[r²SCAN+rVV10] P63/mcm Ta5N6(0001) on R-3c InF3(0001): smallest cross-interface atomic separation = 2.06 Å, interfacial dipole energy = -0.806 eV